Calculated properties

As4S3O (space group P1), +3% biaxial strain in the (001) plane by HSE06+D3(BJ) => volume 22 Å³/atom
ordered Sr0.5Ca0.5F2 (space group No. 123) by DFT-LDA => volume 14 Å³/atom
ordered BaPdTe0.75Se0.25 (space group No. 44) by GAM => volume 31 Å³/atom
Al3NPSb (space group No. 8) by r2SCAN meta-GGA => lattice constant a 12.56 Å, lattice constant b 3.718 Å, lattice constant c 5.255 Å, density 3.686 g/cm³, mean distance to the nearest neighbour 2.120 Å, mean distance from Sb to its 4 nearest neighbours 2.615 Å
CdSc2 (space group No. 63) by r²SCAN+SOC => volume 23 Å³/atom
rhombohedral BFO (space group No. 161) by HSE06 hybrid DFT => calculated smallest direct gap 3.362 eV, largest spin moment on one atom 4.121 μB; vs lab value: ordered moment = 3.8 μB (for Fe, approximate)
CoRhRu2 (space group No. 10) by optB86b-vdW => volume 13 Å³/atom
ordered TiSi0.5Sn0.5 (space group No. 119) by optPBE-vdW => density of states within about 0.2 eV of the Fermi level 0.858 states/eV per atom, mean Fermi velocity 2.869 10⁵ m/s